Simulation summary

| compound | space group | theory | remark | result |
|---|---|---|---|---|
| ScHfN2 | P4/mmm | DFT (r2SCAN) | - | ρλ along the worst axis 11.0 ×10⁻¹⁶ Ω m² |
| TaMn2Te3 | P21/m | r²SCAN+rVV10 | - | nearest-neighbour Mn–Te distance 2.65 angstrom; nearest-neighbour Ta–Te distance 2.83 angstrom |
| Ga4Co4Y3 | I-43m | DFT (r2SCAN) | - | Vzz(Ga) -9.30 ×10²¹ V/m²; Ga quadrupolar asymmetry parameter ηQ 0.04; magnitude of CQ(Ga) 38.4 MHz; position of the highest-frequency peak in the gallium NQR spectrum 19.2 MHz |
| InAu3Cu | Pmmn | DFT (r2SCAN) | - | ε2^inter(3 eV) 8.3; ε2^inter(5 eV) 4.7 |
| Pu3Ba4NaO12 | C2/m | r²SCAN+U | - | magnitude of the spin contribution to the plutonium magnetic moment in the presence of SOC 2.50 Bohr magnetons; total ms (with SOC) 2.87 μB per formula unit |
| Ca2ZnIn | P4/mmm | DFT (r2SCAN) | - | nearest-neighbour Ca–Zn distance 3.17 angstrom; nearest-neighbour Ca–In distance 3.33 angstrom |
| RhCrGaO6 | P42nm | DFT (r2SCAN) | - | m(Cr) 1.51 Bohr magnetons; m(Rh) -0.63 Bohr magnetons |
| AlSrSi | P63/mmc | DFT (r2SCAN) | - | unscreened plasma frequency 3.72 eV; Fermi velocity vF (rms) 5.73 ×10⁵ m/s; ρ·λ 21.0 ×10⁻¹⁶ Ω m²; smallest intraband plasma frequency 2.67 eV; maximum Drude plasma frequency 4.14 eV; resistivity × MFP along the best axis 17.1 ×10⁻¹⁶ Ω m² |
| ZnLaSi2 | I41/amd | DFT (r2SCAN) | - | ε2^inter(3 eV) 16; ε2^inter(5 eV) 7.6 |
| InVRh2 | P4/mmm | DFT (r2SCAN) | - | total magnetic moment per atom 0.0 Bohr magnetons per atom |
| Ag3CuPd4 | I4/mmm | DFT (r2SCAN) | - | number of 4d electrons per palladium atom in filled states 9.5; centre of gravity of the occupied Pd 4d states with respect to the Fermi energy -2.12 eV; number of 3d electrons per copper atom in filled states 9.8; centre of gravity of the occupied Cu 3d states with respect to the Fermi energy -2.01 eV; number of 4d electrons per silver atom in filled states 9.8; centre of gravity of the occupied Ag 4d states with respect to the Fermi energy -4.40 eV |
| PdNi3 | P63/mmc | DFT (r2SCAN) | - | heat of formation 0.1 eV atom⁻¹ |
| SnIn2CaBr6 | R3 | r²SCAN+rVV10 | - | mh (∥ ab) 1.3 m_0; mh* (∥ c) 2.2 m_0 |
| Al16Pd9Sr2 | Immm | DFT (r2SCAN) | - | unscreened plasma frequency 4.28 eV; Fermi velocity vF (rms) 6.23 ×10⁵ m/s; ρ·λ 18.3 ×10⁻¹⁶ Ω m²; smallest intraband plasma frequency 2.38 eV; maximum Drude plasma frequency 6.06 eV; resistivity × MFP along the best axis 9.86 ×10⁻¹⁶ Ω m² |
| PbPd2Sr2 | C2/c | DFT (r2SCAN) | - | reflectivity at 450 nm 44 %; reflectivity at 550 nm 51 %; reflectivity at 633 nm 54 %; reflectivity at 650 nm 54 % |
| AlMnFe2 | Immm | DFT (r2SCAN) | - | unscreened Drude plasma energy 2.32 eV; lowest principal unscreened plasma frequency 1.43 eV; lowest plasmon energy 17.73 eV; −ε1/ε2 at 633 nm 0.04; percentage of solar radiation absorbed by an opaque slab 41 %; visible transmittance T_vis at a film thickness of 10 nm 19 % |
| Ag10SrBa | Pmmm | DFT (r2SCAN) | - | visible transmittance T_vis at a film thickness of 10 nm 49 %; hyperbolic bandwidth 0.00 eV; average imaginary part of the interband relative permittivity (800–2500 nm) 23 |
| Ca3Au2Zn4 | C2/m | DFT (r2SCAN) | - | ρλ along the worst axis 15.6 ×10⁻¹⁶ Ω m² |
| Cu2Ni9Mn | P4/mmm | DFT (r2SCAN) | - | m(Mn) 3.51 Bohr magnetons; m(Cu) 0.03 Bohr magnetons |
| full-Heusler AlNbFe2 | - | DFT (r2SCAN) | - | bulk modulus B0 227 GPa |
| RbK2GeF8 | P2/m | hybrid DFT (HSE06) | - | computed bandgap energy 4.5 eV |
| Zn6Pd5Ca3 | Pmmn | DFT (r2SCAN) | - | unscreened plasma frequency 4.26 eV; Fermi velocity vF (rms) 5.70 ×10⁵ m/s; ρ·λ 16.7 ×10⁻¹⁶ Ω m²; smallest intraband plasma frequency 3.60 eV; maximum Drude plasma frequency 5.08 eV; resistivity × MFP along the best axis 12.0 ×10⁻¹⁶ Ω m² |
| Y8P4Se3 | C2/m | DFT (r2SCAN) | - | modulus of rigidity 52.0 GPa; Young's modulus E 128 GPa; Poisson's ratio 0.23; calculated density 4.85 g/cm3; bulk modulus under hydrostatic loading 80.2 GPa; universal anisotropy 0.58 |
| FeVSe4 | Cm | r²SCAN+rVV10 | - | bulk modulus B0 37 GPa |
| Na2LiCuBr5 | Cmc21 | r²SCAN+U+rVV10 | - | Vzz(Li) -0.04 ×10²¹ V/m²; Li quadrupolar asymmetry parameter ηQ 0.39; magnitude of CQ(Li) 0.039 MHz; position of the highest-frequency peak in the lithium NQR spectrum 0.020 MHz; Vzz(Cu) 14.9 ×10²¹ V/m²; Cu quadrupolar asymmetry parameter ηQ 0.28 |
| Zn3NiSc2 | R-3m | DFT (r2SCAN) | - | lightness (L*) 80; CIELAB red-green coordinate a* -3; color parameter b* 4; chroma (C*ab) 5 |
| SnCuBr3 | C2/m | r²SCAN+rVV10 | - | effective mass of electrons 0.79 m_0 |
| In9Pt2Ba | P6/mmm | DFT (r2SCAN) | - | number of 5p electrons per barium atom in filled states 6.0; centre of gravity of the occupied Ba 5p states with respect to the Fermi energy -15.01 eV; number of 5d electrons per platinum atom in filled states 9.0; centre of gravity of the occupied Pt 5d states with respect to the Fermi energy -4.19 eV; number of 5s electrons per indium atom in filled states 1.2; centre of gravity of the occupied In 5s states with respect to the Fermi energy -5.71 eV |
| NpBa2Na3Se6 | C2/m | r²SCAN+rVV10 | - | energy separation to the next valence band of the same spin 0.00 eV |
| hexagonal Na3Bi | P63/mmc | r²SCAN+rVV10 | - | average net Bader charge per Na atom 0.77 e; average net Bader charge per Bi atom -2.31 e |
| TbCeK2Te4 | P2/m | r²SCAN+rVV10 | 4f levels left out | computed minimum vertical gap between the valence and conduction bands 1.01 eV; computed band-gap energy (incl. SOC) 0.96 eV |
| Cu2CsF5 | P21/c | r²SCAN+U | - | maximum integrated spin magnetization within an atomic sphere 0.81 Bohr magnetons; mean spin-splitting energy over the uppermost 1 eV of the occupied bands 0.013 eV; mean spin splitting ⟨ΔEs⟩ of the empty bands (lowest 1 eV) 0.008 eV; stabilization energy of the best altermagnetic state over the best competing magnetic state 2.0 meV per magnetic atom |